DFT results

vdW-DF run on trigonal Hf1 N3 Ti2 (P-3m1), (10-10) surface, 10.6 Å slab finished: density of states within about 0.2 eV of the Fermi level = 0.448 states/eV per atom